Computed values

When YNi2Si2 (I4/mmm, tetragonal) is calculated with DFT (PBEsol), the density of states within about 0.4 eV of the Fermi level is 0.595 states/eV per atom. We ran PBE+D3 on a nanosheet of Sb4SSe2Te3 (Cm, monoclinic) (1 layer thick) (remark: doubtful) and found that its ionization potential is 5.03 eV. When LaSiGeNbO8 (I-4m2, tetragonal) is calculated with MACE-MPA-0 (machine-learned potential), the volume is 12.8 Å³ per atom. When thortveitite-type Mn2P2O7 (C2/m) is calculated with PBE+U, the net moment is 0.91 μB per atom. When ordered Si0.625Ge0.375 (P-43m, cubic) is calculated with SCAN, the volume is 21.0 Å³ per atom. When neutral antisite selenium on the antimony sublattice (next to 4 Se and 2 Te) in ordered Sb2Se1.5Te1.5 (Pm, monoclinic) (simulation box of 40 atoms) is calculated with DFT (PBE) (remark: doubtful), the net spin moment of the cell is 0.333 μB and the largest spin moment on one atom is 0.059 μB. When a nanosheet of V2CO2 is calculated with DFT (LDA), the density of states within about 0.4 eV of the Fermi level is 0.705 states/eV per atom, the spin polarisation near the Fermi level is 22.41 % and the largest spin moment on one atom is 0.401 μB. We ran PET-OMAD-S (machine-learned potential) on the (11-20) ordered CdS0.8Se0.2 surface (R3m, rhombohedral) (thickness t = 8.5 Å) and found that its surface energy is 0.39 J/m².